DFT results

1. rhombohedral Sb2STe2 (R-3m), As_Sb, 1/14 substitution: r2SCAN+rVV10 substitution energy E_sub 0.4 eV
2. rhombohedral nickel(II) telluride (NiTe) (R3m): r2SCAN+D3(BJ) calculated electronic band gap 0.0 eV
3. trigonal Ti2Co4Al3 intermetallic (P-3m1), neutral V_Co (8-fold site), simulation box of 36 atoms: hybrid DFT (HSE06) density of states within about 0.4 eV of the Fermi energy 0.240 states/eV per atom, spin polarization P close to the Fermi level 62.21 %, total spin moment ms of the cell 17 Bohr magnetons, maximum local spin moment 1.669 Bohr magnetons
4. tetragonal Cs2PtH4 (cesium platinum hydride) (P42/mnm): hybrid DFT (HSE06) calculated electronic band gap 4.4 eV
5. trigonal La3Te2S (P-3m1): DFT-PBEsol lowest zone-centre optic mode frequency (negative when imaginary) 79.68 cm-1
6. tetragonal Ni2Pd4AgBi intermetallic (P4/mmm): PET-OMat-S (machine-learned potential) modulus of rigidity (Hill average) 39.46 GPa, E_VRH 108.1 GPa, stiffness matrix element C11 205.6 GPa, stiffness matrix element C12 82.68 GPa, stiffness matrix element C13 124.7 GPa, stiffness matrix element C33 174.7 GPa
7. tetragonal CaPd2PAs (I4mm), (100) slab, 8.4-Å-thick slab: rMS-RPBEl vacuum work function 3.9 eV
8. hexagonal Pd2Bi intermetallic (P-62m), (10-10) slab, 6.7-Å-thick slab: r2SCAN+SOC density of states within about 0.2 eV of the Fermi energy 0.533 states/eV per atom